gaseous MoCpCl3 | PBE0-D3(BJ)//ωB97X-D3(BJ) (remark: the singlet is spin-contaminated, so the true gap may be twice this) | spin-state splitting (singlet minus triplet): 30.9 kJ mol⁻¹
gaseous Mo(CH3O)Br3 | PW6B95-D3(BJ)//ωB97X-D3(BJ) (remark: the singlet is spin-contaminated, so the true gap may be twice this) | spin-state splitting (singlet minus triplet): 31.6 kJ mol⁻¹
gaseous Co(cyclo[C(CH2CH2)CHCHCHCH])(EtCp) | PBE0-D3(BJ)//ωB97X-D3(BJ) (remark: a species has a lower, rearranged form) | spin-state splitting (singlet minus triplet): 16.5 kJ mol⁻¹
gaseous Mo(HCOO)Br3 | r2SCAN-D4//ωB97X-D3(BJ) (remark: the singlet is spin-contaminated, so the true gap may be twice this) | spin-state splitting (singlet minus triplet): 43.1 kJ mol⁻¹
gaseous Ni(PH2)Cl | ωB97M-V//ωB97X-D3(BJ) (remark: the singlet is spin-contaminated, so the true gap may be twice this) | spin-state splitting (singlet minus triplet): 23.2 kJ mol⁻¹
gaseous Mo(NH2)Cl3 | PW6B95-D3(BJ)//ωB97X-D3(BJ) (remark: the singlet is spin-contaminated, so the true gap may be twice this) | spin-state splitting (singlet minus triplet): 25.9 kJ mol⁻¹
gaseous Re(NH2NH)Cl4 | ωB97M-V//ωB97X-D3(BJ) (remark: the singlet is spin-contaminated, so the true gap may be twice this; strong spin-orbit coupling is left out) | spin-state splitting (singlet minus triplet): 29.9 kJ mol⁻¹
gaseous Rh(CH3S)Cl2 | ωB97M-V//ωB97X-D3(BJ) (remark: the singlet is spin-contaminated, so the true gap may be twice this) | spin-state splitting (singlet minus triplet): 18.6 kJ mol⁻¹
gaseous Ni(CH3C(O)O)Cl | r2SCAN-D4//ωB97X-D3(BJ) (remark: the singlet is spin-contaminated, so the true gap may be twice this) | spin-state splitting (singlet minus triplet): 39.8 kJ mol⁻¹